Calculated properties

a-InGaZnO₄ model prepared by cooling at 3 K/ps, O atom (neighbours Ga at 1.82 Å (which has 4 O), Zn at 2.04 Å (4 O), In at 2.15 Å (5 O); 4.0 Å from the defect) at an O vacancy (charge 0; the missing O was bonded to 2 In and 1 Zn; nearest metals Zn at 1.6 Å, In at 1.9 Å, In at 1.9 Å, Ga at 3.3 Å and Zn at 3.6 Å) by LAK on r2SCAN geometries (remark: such values missed their lab check; a learned potential made the glass) -> ¹⁷O quadrupole coupling C_Q (eQV_zz/h) 3.54 MHz, quadrupolar asymmetry 0.59